{"formula": "amorphous In-Ga-O with In:Ga = 1:1", "case": "O atom (neighbours In at 2.06 Å (which has 5 O), In at 2.06 Å (5 O), In at 2.11 Å (6 O); 2.77 Å from the defect) at an O vacancy (charge 0; the missing O was bonded to 3 In and 1 Ga; nearest metals Ga at 1.5 Å, In at 2.0 Å, In at 2.4 Å, In at 2.5 Å and Ga at 3.5 Å)", "xc": "r2SCAN", "remark": "not checked against measurements; a learned potential made the glass; with the core hole its sign may differ", "initial-state O 1s binding-energy shift (relative to its element's mean in the defect-free film) [eV]": 0.00, "initial-state O 1s binding-energy shift (relative to the same atom without the defect) [eV]": 0.28}
{"formula": "underdense amorphous InGaZnO4 of density 5.53 g/cm³", "case": "O atom (bonded to 1 In, 1 Ga and 1 Zn; 3.32 Å from the defect) at an O vacancy (charge 0; the missing O was bonded to 2 In and 2 Ga; nearest metals Ga at 1.8 Å, In at 1.9 Å, Ga at 2.4 Å, In at 2.6 Å and Ga at 3.4 Å)", "xc": "r2SCAN", "remark": "not checked against measurements; a learned potential made the glass; with the core hole its sign may differ", "initial-state O 1s binding-energy shift (relative to its element's mean in the defect-free film) [eV]": 0.04, "initial-state O 1s binding-energy shift (relative to the same atom without the defect) [eV]": 0.08}
{"formula": "amorphous phase of In-Ga-Zn-O with 2:1:2 cation stoichiometry", "case": "O atom (bonded to 2 In, 1 Ga and 1 Zn; 2.76 Å from the defect) at an O vacancy holding two H (charge +2; as one H on metal and a hydroxyl; the missing O was bonded to 1 In, 1 Ga and 1 Zn; nearest metals Ga at 1.7 Å, In at 2.3 Å, Zn at 2.4 Å, In at 3.3 Å and Zn at 3.4 Å)", "xc": "r2SCAN", "remark": "not checked against measurements; a learned potential made the glass; without the cell's charged background, about 0.2 eV higher per unit of positive charge; with the core hole its sign may differ", "initial-state O 1s binding-energy shift (relative to its element's mean in the defect-free film) [eV]": 0.71, "initial-state O 1s binding-energy shift (relative to the same atom without the defect) [eV]": 0.04}
{"formula": "non-crystalline Ga2O3", "case": "O atom (bonded to 3 Ga; 2.38 Å from the defect) at interstitial H (charge +1; as a hydroxyl; nearest metals Ga at 2.3 Å, Ga at 2.4 Å, Ga at 2.4 Å, Ga at 2.5 Å and Ga at 2.9 Å)", "xc": "r2SCAN", "remark": "not checked against measurements; a learned potential made the glass; without the cell's charged background, about 0.2 eV higher per unit of positive charge; with the core hole its sign may differ", "initial-state O 1s binding-energy shift (relative to its element's mean in the defect-free film) [eV]": -0.26, "initial-state O 1s binding-energy shift (relative to the same atom without the defect) [eV]": 0.54}
{"formula": "amorphous In-Ga-Zn oxide (In:Ga:Zn = 3:1:1)", "case": "O atom (bonded to 2 In and 1 Ga; 3.56 Å from the defect) at an O vacancy (charge 0; the missing O was bonded to 3 In and 1 Zn; nearest metals In at 1.8 Å, In at 2.1 Å, Zn at 2.4 Å, In at 2.4 Å and Ga at 2.9 Å)", "xc": "r2SCAN", "remark": "not checked against measurements; a learned potential made the glass; with the core hole its sign may differ", "initial-state O 1s binding-energy shift (relative to its element's mean in the defect-free film) [eV]": -0.23, "initial-state O 1s binding-energy shift (relative to the same atom without the defect) [eV]": 0.06}
{"formula": "amorphous Ga-Zn-O with Ga:Zn = 5:1", "case": "O atom (bonded to 3 Ga; 2.34 Å from the defect) at an O vacancy holding one H (charge -1; as H on metal; the missing O was bonded to 2 Ga and 2 Zn; nearest metals Zn at 1.6 Å, Ga at 1.8 Å, Ga at 2.1 Å, Zn at 2.2 Å and Ga at 3.2 Å)", "xc": "r2SCAN", "remark": "not checked against measurements; a learned potential made the glass; metals trap two of the electrons; without the cell's charged background, about 0.2 eV higher per unit of positive charge; with the core hole its sign may differ", "initial-state O 1s binding-energy shift (relative to its element's mean in the defect-free film) [eV]": -0.34, "initial-state O 1s binding-energy shift (relative to the same atom without the defect) [eV]": -0.69}
{"formula": "amorphous In-Ga-Zn oxide (In:Ga:Zn = 3:2:1)", "case": "O atom (bonded to 1 In, 1 Ga and 1 Zn; 3.78 Å from the defect) at an O vacancy with one H 3.5 Å away (charge -1; as H on metal; the missing O was bonded to 1 Ga and 3 Zn; the metals nearest to the vacant site are Zn at 1.5 Å, Ga at 1.7 Å, Zn at 2.0 Å, In at 3.3 Å and Ga at 3.5 Å)", "xc": "r2SCAN", "remark": "not checked against measurements; a learned potential made the glass; metals trap two of the electrons, and in HSE06 such forms are almost never as stable as charge +1; without the cell's charged background, about 0.2 eV higher per unit of positive charge; with the core hole its sign may differ", "initial-state O 1s binding-energy shift (relative to its element's mean in the defect-free film) [eV]": 0.45, "initial-state O 1s binding-energy shift (relative to the same atom without the defect) [eV]": 0.05}
{"formula": "amorphous Ga-Zn-O with Ga:Zn = 1:2", "case": "O atom (bonded to 1 Ga and 3 Zn; 3.32 Å from the defect) at an O vacancy (charge +2; the missing O was bonded to 4 Zn; nearest metals Zn at 2.4 Å, Zn at 2.5 Å, Zn at 2.7 Å, Zn at 2.8 Å and Zn at 3.2 Å)", "xc": "r2SCAN", "remark": "not checked against measurements; a learned potential made the glass; without the cell's charged background, about 0.2 eV higher per unit of positive charge; with the core hole its sign may differ", "initial-state O 1s binding-energy shift (relative to its element's mean in the defect-free film) [eV]": 0.33, "initial-state O 1s binding-energy shift (relative to the same atom without the defect) [eV]": 0.16}
{"formula": "amorphous phase of In-Ga-Zn-O with 4:1:1 cation stoichiometry", "case": "O atom (bonded to 2 In and 1 Ga; 3.93 Å from the defect) at an O vacancy (charge 0; the missing O was bonded to 2 In and 1 Ga; nearest metals In at 1.3 Å, In at 1.9 Å, Ga at 2.6 Å, Zn at 3.1 Å and In at 3.9 Å)", "xc": "r2SCAN", "remark": "not checked against measurements; a learned potential made the glass; with the core hole its sign may differ", "initial-state O 1s binding-energy shift (relative to its element's mean in the defect-free film) [eV]": -0.09, "initial-state O 1s binding-energy shift (relative to the same atom without the defect) [eV]": -0.09}
{"formula": "amorphous phase of In-Ga-Zn-O with 1:4:1 cation stoichiometry", "case": "O atom (bonded to 1 In and 2 Ga; 3.43 Å from the defect) at an O vacancy holding one H (charge -1; as H on metal; the missing O was bonded to 2 Ga and 1 Zn; nearest metals Ga at 1.5 Å, Ga at 1.5 Å, Zn at 2.1 Å, Zn at 3.5 Å and Zn at 3.6 Å)", "xc": "r2SCAN", "remark": "not checked against measurements; a learned potential made the glass; metals trap two of the electrons, and in HSE06 such forms are almost never as stable as charge +1; without the cell's charged background, about 0.2 eV higher per unit of positive charge; with the core hole its sign may differ", "initial-state O 1s binding-energy shift (relative to its element's mean in the defect-free film) [eV]": 0.00, "initial-state O 1s binding-energy shift (relative to the same atom without the defect) [eV]": 0.00}
{"formula": "amorphous phase of In-Ga-Zn-O with 1:1:4 cation stoichiometry", "case": "O atom (bonded to 1 Ga and 2 Zn; 3.15 Å from the defect) at an O vacancy holding one H (charge -1; as H on metal; the missing O was bonded to 1 In and 2 Zn; nearest metals Zn at 1.6 Å, Zn at 1.8 Å, In at 1.8 Å, In at 2.8 Å and Zn at 2.8 Å)", "xc": "r2SCAN", "remark": "not checked against measurements; a learned potential made the glass; metals trap two of the electrons, and in HSE06 such forms are almost never as stable as charge +1; without the cell's charged background, about 0.2 eV higher per unit of positive charge; with the core hole its sign may differ", "initial-state O 1s binding-energy shift (relative to its element's mean in the defect-free film) [eV]": -0.41, "initial-state O 1s binding-energy shift (relative to the same atom without the defect) [eV]": 0.07}
{"formula": "amorphous In-Zn-O with In:Zn = 1:1", "case": "O atom (bonded to 3 In and 1 Zn; 3.42 Å from the defect) at an O vacancy with one H 4.6 Å away (charge -1; as H on metal; the missing O was bonded to 3 In and 1 Zn; the metals nearest to the vacant site are In at 1.7 Å, In at 2.3 Å, In at 2.5 Å, In at 2.5 Å and Zn at 3.5 Å)", "xc": "r2SCAN", "remark": "not checked against measurements; a learned potential made the glass; it may ionize in a larger cell; metals trap two of the electrons, and in HSE06 such forms are almost never as stable as charge +1; without the cell's charged background, about 0.2 eV higher per unit of positive charge; with the core hole its sign may differ", "initial-state O 1s binding-energy shift (relative to its element's mean in the defect-free film) [eV]": 0.29, "initial-state O 1s binding-energy shift (relative to the same atom without the defect) [eV]": 0.07}